Computed values

[r2SCAN] SrNbVO6 (C2): volume = 14.8 A^3/atom
[HSE06] BaV2O2F8 (P622): formation energy per atom = -3.15 eV per atom
[r2SCAN] trigonal scandium aluminum nitride (ScAl2N3) (No. 156): net spin moment = 0.01 Bohr magnetons per atom
[r2SCAN+U] tetragonal lithium manganese rhodium oxide (Li2Mn3Rh2O10) (No. 80): crystal density = 5.11 g/cm³, energy relative to competing phases = 12 meV per atom